First-principles data

1. hydroxylated β-Ga2O3(010), with 5.8 terminal OH and 5.8 bridging OH per nm², Br atom (bonded to Ga of the surface; accepting 3 H bonds from O) of reacted HBr (split into Br (on Ga) and H (on O)), coverage 0.73 per nm²: HSE06 ΔSCF on r2SCAN+rVV10 geometries (remark: not checked against measurements; other products may be lower) Br 3d5/2 core-level shift (CLS) from the line of Br bound to H in gas-phase HBr -3.67 eV
2. Ru(0001), with a quarter layer of O in hcp hollows (2×2), Br atom (in Br3Ti; bonded to Ti, and to Ru of the surface) of reacted TiBr4 (split into Br3Ti (on O and Ru) and Br (on Ru)), coverage 0.99 per nm²: PBEsol ΔSCF on r2SCAN+rVV10 geometries (remark: not checked against measurements; other products may be lower) ΔBE(Br 3d5/2) vs. Br bonded to Ti in TiBr4(g) (adsorbate-free surface work function Φ added) -1.70 eV